First-principles data

DFT (PBE) predicts that PdNiGeSi in Pmc2_1, no. 26 (+1% biaxial strain in the (001) plane) has a lattice constant a of 3.483 Å, a lattice constant b of 6.125 Å, a lattice constant c of 5.452 Å, a density of 7.591 g/cm³, a mean distance to the nearest neighbour of 2.381 Å and a shortest distance from Ni to its first shell of neighbours of 2.363 Å.